Simulation summary

At the r2SCAN level, the (201̄) surface of Mo₈NbW₂ (No. 12) shows a surface energy γ of 3.3 J m⁻².
According to r2SCAN, the (202̄1) surface of Al₃CoCu (No. 156) (NM calculation) has a surface energy γ of 1.8 J m⁻².
According to r²SCAN+U, the (101) surface of scheelite-type barium molybdate (No. 88) has a surface energy γ of 0.5 J m⁻².
At the r2SCAN level, the (011) surface of CuHgInTe₃ (No. 20) shows a surface energy γ of 0.3 J m⁻².
According to r2SCAN, the (010) surface of Er₄Ge₄K (No. 62) has a surface energy γ of 0.7 J m⁻².
According to r2SCAN, the (310) surface of Mg₃Se₂Te (No. 36) has a surface energy γ of 0.4 J m⁻².
According to r2SCAN, the (102) surface of Cu2BeSiS4 (I-42m) has a surface energy γ of 0.6 J m⁻².
At the r2SCAN level, the (20-1) surface of Cd2(SO4)(OH)2 (C2/c) shows a surface energy γ of 0.5 J m⁻².
According to r2SCAN, the (120) surface of BaO₆W₂ (No. 63) has a surface energy γ of 1.0 J m⁻².
According to r²SCAN+U, the (201) surface of AsLiMgO₄ (No. 62) (remark: may be polar) has a surface energy γ of 1.1 J m⁻².
According to r²SCAN+rVV10, the (112̄0) surface of Al₂Mg₂SSe₄ (No. 156) has a surface energy γ of 0.7 J m⁻².
According to r2SCAN, the (104) surface of Al₄PdTi₃ (No. 123) has a surface energy γ of 1.7 J m⁻².
According to r2SCAN, the (101) surface of LiO₂₁Sr₃Ta₃Ti₅ (No. 36) has a surface energy γ of 1.0 J m⁻².
According to r²SCAN+U, the (100) surface of Mg6NiO8 (Fm-3m) (no spin) has a surface energy γ of 1.2 J m⁻².
According to r2SCAN, the (110) surface of garnet-type La₃Sc₂Ga₃O₁₂ has a surface energy γ of 1.5 J m⁻².
According to r2SCAN, the (212) surface of YWN2 (Pnma) has a surface energy γ of 1.9 J m⁻².